{"compound": "SrNbO2N", "space_group": "Ima2", "method": "r2SCAN+rVV10", "cell volume per atom [Å³ per atom]": 13.3}